Computed values

When BaMo2TcO9 (P-3m1, no. 164) is calculated with r2SCAN+U, the formation energy is -2.10 eV/atom. We ran r2SCAN on HfAlC (P-3, no. 147) and found that its formation energy is -0.69 eV/atom. We ran r2SCAN+U on Cd3Co3Fe2O12 (Ia-3d, no. 230) and found that its formation energy is -1.19 eV/atom. When ZrMoO5 (C2221) is calculated with r2SCAN+rVV10, the formation energy is -2.75 eV/atom.